Simulation summary

At the PBEsol level, ZrSi in Pnma, No. 62 (constrained to the TiSi lattice) shows a density of states within about 0.2 eV of the Fermi level of 0.213 states/eV per atom.
At the r2SCAN level, YCrGe₃ in P6₃/mmc, No. 194 (spin-polarized, FM) shows a density of states within about 0.2 eV of the Fermi level of 0.346 states/eV per atom, a spin polarisation near the Fermi level of 2.00 % and a largest spin moment on one atom of 2.145 μB.
According to PBEsol, MnFeNi in Imm2, No. 44 (-1.2% biaxial strain parallel to (001)) (remark: doubtful: the average over energy may be far from the value at the Fermi level itself, and can even change the other way) has a density of states within about 0.2 eV of the Fermi level of 1.457 states/eV per atom.
According to PBE, AuInSTe in R3m, No. 160 (remark: doubtful: the average over energy may be far from the value at the Fermi level itself, and can even change the other way) has a density of states within about 0.2 eV of the Fermi level of 0.083 states/eV per atom.
At the PBE+D3(BJ) level, Ga₂B₂N₃P in Pmm2, No. 25 (under 8 GPa pressure) shows a density of states within about 0.2 eV of the Fermi level of 0.184 states/eV per atom.
According to PBE, Ta₂W₃C₂N₃ in P3m1, No. 156 (+1% biaxial strain parallel to (0001)) has a density of states within about 0.2 eV of the Fermi level of 0.167 states/eV per atom, an energy relative to the unstrained cell of 5.218 meV/atom and a mean in-plane stress, positive in tension of 7.816 GPa.
According to PBE, SrMnOS in Pmmm, No. 47 has a density of states within about 0.2 eV of the Fermi level of 0.315 states/eV per atom, a mean Fermi velocity of 3.959 10⁵ m/s, a spin polarisation near the Fermi level of -38.89 % and a largest spin moment on one atom of 3.672 μB.
At the PBEsol level, Be₄PdZn in F4̄3m, No. 216 shows a density of states within about 0.2 eV of the Fermi level of 0.163 states/eV per atom.
At the RPBE level, AgInSe₂ in P4/nmm, No. 129 (+3% (001) biaxial strain, out-of-plane dimension fixed) shows a density of states within about 0.2 eV of the Fermi level of 0.320 states/eV per atom.
According to r2SCAN, ordered Zr₀.₅Ti₀.₅NbSi₂ in Pmm2, No. 25 (remark: doubtful: the k-mesh, or the interpolation on it, may be too coarse) has a density of states within about 0.2 eV of the Fermi level of 0.425 states/eV per atom.
According to PBEsol, CoV2Se4 in C2/m (+2% uniaxial strain along [100]) has a density of states within about 0.2 eV of the Fermi level of 0.783 states/eV per atom, an energy relative to the unstrained cell of 3.283 meV/atom and a uniaxial stress, positive in tension of 3.131 GPa.
At the AM05 level, CsCl-type NbRu shows a density of states within about 0.2 eV of the Fermi level of 1.525 states/eV per atom and a mean Fermi velocity of 3.308 10⁵ m/s.
According to PBEsol, TiNiGe2 in Pmn21 (-2.25% biaxial strain in the (001) plane, other dimensions held) has a density of states within about 0.2 eV of the Fermi level of 0.375 states/eV per atom, an energy relative to the unstrained cell of 15.00 meV/atom and a mean in-plane stress, positive in tension of -7.868 GPa.
At the PBEsol level, PtIrGeSi in P4mm, No. 99 (constrained to the PtNiGeSi lattice) shows a density of states within about 0.2 eV of the Fermi level of 0.366 states/eV per atom and a mean Fermi velocity of 5.466 10⁵ m/s.
According to rSCAN, Ge₂Ga₂Te₅ in P3̄m1, No. 164 has a density of states within about 0.2 eV of the Fermi level of 0.337 states/eV per atom.
According to PBEsol, Fe₄Co₃Ni in Pmm2, No. 25 has a density of states within about 0.2 eV of the Fermi level of 1.096 states/eV per atom, a spin polarisation near the Fermi level of -43.97 % and a largest spin moment on one atom of 2.521 μB.
At the revPBE level, GaGeSbSe₄ in I4̄m2, No. 119 shows a density of states within about 0.2 eV of the Fermi level of 0.283 states/eV per atom.
According to r2SCAN, PbGeBiAs in R3m, No. 160 has a density of states within about 0.2 eV of the Fermi level of 0.318 states/eV per atom and a mean Fermi velocity of 10.72 10⁵ m/s.
At the r2SCAN level, B2 MgAg shows a density of states within about 0.2 eV of the Fermi level of 0.268 states/eV per atom, a Drude plasma energy (mean over directions) of 8.640 eV and a resistivity times mean free path, ρλ (mean over directions) of 9.230 10⁻¹⁶ Ω m².
At the PBEsol level, NbW2Mo in Pmmm shows a density of states within about 0.2 eV of the Fermi level of 0.418 states/eV per atom and a mean Fermi velocity of 7.674 10⁵ m/s.
According to LDA+SOC, HfMoS4 in P-6m2 (-1% biaxial strain in the (0001) plane) (remark: doubtful) has a density of states within about 0.2 eV of the Fermi level of 0.128 states/eV per atom.
At the optB86b-vdW level, an ultrathin sheet of WMo₂ReTe₈ shows a density of states within about 0.2 eV of the Fermi level of 0.322 states/eV per atom, a spin polarisation near the Fermi level of 7.42 % and a largest spin moment on one atom of 0.301 μB.
According to vdW-DF-cx, ReSTe in R3m (at 2 GPa) has a density of states within about 0.2 eV of the Fermi level of 0.711 states/eV per atom and a mean Fermi velocity of 3.409 10⁵ m/s.
According to LDA, Ru₂AsSe in Pmm2, No. 25 (constrained to the Ru₂AsS lattice) has a density of states within about 0.2 eV of the Fermi level of 0.504 states/eV per atom and a mean Fermi velocity of 3.823 10⁵ m/s.
At the PBEsol level, NbWGeSi₃ in Cm, No. 8 (under 2 GPa pressure) shows a density of states within about 0.2 eV of the Fermi level of 0.257 states/eV per atom.
At the PBEsol level, HfCrC in P3m1, No. 156 shows a density of states within about 0.2 eV of the Fermi level of 0.895 states/eV per atom, a mean Fermi velocity of 2.050 10⁵ m/s, a spin polarisation near the Fermi level of -20.78 %, a largest spin moment on one atom of 0.680 μB, a Drude plasma energy (mean over directions) of 3.218 eV and a Drude plasma energy (in the basal plane) of 3.584 eV.
At the PBE level, Hf₂ZrNb₂N₅ in Immm, No. 71 shows a density of states within about 0.2 eV of the Fermi level of 0.461 states/eV per atom.
According to PBEsol, PbSi₃ in R3m, No. 160 (constrained to the SnSi₃ lattice) has a density of states within about 0.2 eV of the Fermi level of 0.127 states/eV per atom.
According to PBE, Y₃ScCu₄ in Im3̄m, No. 229 has a density of states within about 0.2 eV of the Fermi level of 0.659 states/eV per atom.
At the LDA level, Fe₄RhCo₃ in P4/mmm, No. 123 shows a density of states within about 0.2 eV of the Fermi level of 1.001 states/eV per atom, a spin polarisation near the Fermi level of -62.69 % and a largest spin moment on one atom of 2.713 μB.
At the PBE level, NbAg₇ in Im3̄m, No. 229 shows a density of states within about 0.2 eV of the Fermi level of 1.659 states/eV per atom.
At the AM05 level, ScSb in P6₃/mmc, No. 194 (remark: doubtful) shows a density of states within about 0.2 eV of the Fermi level of 0.108 states/eV per atom.